First-principles data

crystal	space group	system	method	result
Mn2GeS4	Pnma	-	r2SCAN	distance to the next valence band of its spin 0.18 eV
Sc2HfCo	Cmcm	-	r2SCAN	mean Bader charge (Sc) 1.30 e; mean Bader charge (Hf) -0.21 e; mean Bader charge (Co) -2.39 e
Na14Al4O13	P21/c	-	r2SCAN	distance to the next valence band 0.00 eV
ScMnRu2	P4/mmm	99Ru Mössbauer resonance	r2SCAN	isomer shift against Ru metal (Ru) -0.13 mm/s; quadrupole coupling (Ru) -0.17 mm/s; field gradient Vzz (Ru) -2.20 ×10²¹ V/m²; field gradient's asymmetry (Ru) 0.84
Ba3Nb2O7	Cmmm	-	r2SCAN+rVV10	daylight through a 10 nm film 96 %; width of hyperbolic range 0.51 eV; mean interband ε2 from 800 to 2500 nm 7.2
Ni9Si4B2	I-42m	-	r2SCAN	states at the Fermi level 0.33 per eV per atom
Ba2LaZn6	P6/mmm	-	r2SCAN	colour CIELAB (L*) 82; colour CIELAB (a*) 1; colour CIELAB (b*) 17; colour CIELAB (C*) 17
La4Ag2N	P21/m	-	r2SCAN	calculated band gap 0.0 eV
CaLaAuGe	F-43m	-	r2SCAN	states at the Fermi level per eV per atom of its element (Ca 3d) 0.052; states at the Fermi level per eV per atom of its element (La 5d) 0.14; states at the Fermi level per eV per atom of its element (La 4f) 0.043; states at the Fermi level per eV per atom of its element (Au 5d) 0.008; states at the Fermi level per eV per atom of its element (Ge 4s) 0.015; states at the Fermi level per eV per atom of its element (Ge 4p) 0.092
La3GaSn6	Cmmm	-	r2SCAN	colour CIELAB (L*) 80; colour CIELAB (a*) 2; colour CIELAB (b*) 1; colour CIELAB (C*) 3
Na3NpO4(O2)	P21/c	-	r2SCAN	mean Bader basin volume (Na) 8.8 Å³; mean Bader basin volume (Np) 13.6 Å³; mean Bader basin volume (O) 16.1 Å³
K3Ni2O4	P21/m	-	r2SCAN+U	effective density of valence states at 300 K 4.4e+20 per cm³; distance to the next valence band of its spin 0.00 eV; distance to the valence top of the other spin 0.04 eV